Simulation summary

Crystal; Case; Method; Remark; Log10 of the net rate per site in s⁻¹, ignoring competing reactions (150 °C); Log10 of the net rate per site in s⁻¹, ignoring competing reactions (250 °C); Log10 of the net rate per site in s⁻¹, ignoring competing reactions (350 °C)
amorphous SiO2 with 4.1 OH per nm²; "reaction [C4H9O3P]H* + Ru(EtCp)(dmpd) → [C4H9O3P]Ru(EtCp)* + Hdmpd (Ru(EtCp)(dmpd) = (2,4-dimethylpentadienyl)(ethylcyclopentadienyl)ruthenium) at a full inhibitor layer of butylphosphonic acid (bound by BuPO3H2 + OH* → PC4H10O3* + H2O; 3.4 per nm²), 1.45 nm² cell, gas at 10 Pa"; transition-state theory on HSE06-D3(BJ)//r2SCAN+rVV10; "not checked against measurements; a higher saddle may lie on the way; an unconfirmed saddle; one patch of a glass that a learned potential made; the product can fall back, so it assumes a further step that takes 1 s; the separated products may be too high; the slab has a lower form; with estimated vibrations"; -12.5; -11.4; -9.7